DFT results

crystal, symmetry, system, method, result
orthorhombic CoVAs, No. 62, -, r²SCAN, mass density 7.95 g/cm3; formation energy ΔEcp relative to the most competing phases -1 meV/atom; cohesion energy 4.53 eV per atom
hexagonal V5CAs3, No. 193, -, GGA-PBEsol, mass density 7.32 g/cm3; formation energy ΔEcp relative to the most competing phases 67 meV/atom; N(EF) 0.88 per eV per atom
tetragonal SnAuCsS3, No. 124, -, r²SCAN+rVV10, mass density 5.10 g/cm3; formation energy ΔEcp relative to the most competing phases 23 meV/atom; cohesion energy 3.59 eV per atom
trigonal Mg4Bi2O9, No. 165, -, r²SCAN, mass density 6.38 g/cm3; formation energy ΔEcp relative to the most competing phases -5 meV/atom; cohesion energy 4.49 eV per atom
rhombohedral Co6Fe, No. 148, -, r²SCAN, mass density 8.88 g/cm3; formation energy ΔEcp relative to the most competing phases 63 meV/atom; cohesion energy 4.72 eV per atom; N(EF) 0.73 per eV per atom
tetragonal AuPN2, No. 122, -, r²SCAN, mass density 9.49 g/cm3; formation energy ΔEcp relative to the most competing phases 436 meV/atom; cohesion energy 3.94 eV per atom
SrNdNi2Ge4, Amm2, -, r²SCAN, mass density 6.96 g/cm3; formation energy ΔEcp relative to the most competing phases 0 meV/atom; N(EF) 0.41 per eV per atom
tetragonal GaZnAgTe3, No. 122, -, r²SCAN+rVV10, mass density 5.87 g/cm3; formation energy ΔEcp relative to the most competing phases 9 meV/atom; cohesion energy 2.92 eV per atom
orthorhombic AgNd2KS4, No. 63, -, r²SCAN+rVV10, mass density 4.61 g/cm3; formation energy ΔEcp relative to the most competing phases 12 meV/atom
hexagonal HoHCl2, No. 194, -, r²SCAN+rVV10, mass density 5.15 g/cm3; formation energy ΔEcp relative to the most competing phases -47 meV/atom
U2ScNi9, R3m, -, r²SCAN, mass density 10.81 g/cm3; formation energy ΔEcp relative to the most competing phases 43 meV/atom; cohesion energy 5.00 eV per atom; N(EF) 0.79 per eV per atom
orthorhombic CoFeB, No. 46, -, r²SCAN, mass density 7.85 g/cm3; formation energy ΔEcp relative to the most competing phases 22 meV/atom; cohesion energy 5.43 eV per atom; N(EF) 0.49 per eV per atom
orthorhombic SnMgO3, No. 63, -, r²SCAN, mass density 5.88 g/cm3; formation energy ΔEcp relative to the most competing phases 158 meV/atom; cohesion energy 4.84 eV per atom
monoclinic AgCu18Sr17P18, No. 5, -, HSE, mass density 4.89 g/cm3; formation energy ΔEcp relative to the most competing phases 15 meV/atom
tetragonal Mn2BaP2, No. 139, -, r²SCAN, mass density 4.82 g/cm3; formation energy ΔEcp relative to the most competing phases -229 meV/atom; cohesion energy 4.11 eV per atom
Hf4ZrC5, I4/m, -, GGA-PBEsol, mass density 11.66 g/cm3; formation energy ΔEcp relative to the most competing phases 2 meV/atom; N(EF) 0.14 per eV per atom
Pd4Au, Immm, -, r²SCAN, mass density 13.37 g/cm3; formation energy ΔEcp relative to the most competing phases 13 meV/atom; cohesion energy 4.00 eV per atom; N(EF) 1.26 per eV per atom
rhombohedral Al36FeTi36Zr35, No. 166, no spin, r²SCAN, mass density 4.97 g/cm3; cohesion energy 4.99 eV per atom; N(EF) 0.911 per eV per atom
monoclinic BiNiO5As, No. 14, -, r²SCAN+U, mass density 6.49 g/cm3; formation energy ΔEcp relative to the most competing phases 19 meV/atom
Heusler SnAg2Li, No. 225, -, r²SCAN, mass density 7.82 g/cm3; formation energy ΔEcp relative to the most competing phases 10 meV/atom; cohesion energy 2.84 eV per atom; N(EF) 0.23 per eV per atom
orthorhombic Al3Ti2Mg, No. 65, -, r²SCAN, mass density 3.37 g/cm3; cohesion energy 3.97 eV per atom; N(EF) 0.525 per eV per atom
Ag2HgSnTe2S2, C2, -, r²SCAN+rVV10, mass density 6.25 g/cm3; formation energy ΔEcp relative to the most competing phases 69 meV/atom; cohesion energy 2.91 eV per atom
MgCdSn2As4, I-4, -, r²SCAN, mass density 5.00 g/cm3; formation energy ΔEcp relative to the most competing phases 0 meV/atom; cohesion energy 2.91 eV per atom
triclinic IrAl7Y24O48, No. 1, -, r²SCAN, mass density 5.19 g/cm3; formation energy ΔEcp relative to the most competing phases 50 meV/atom; cohesion energy 6.97 eV per atom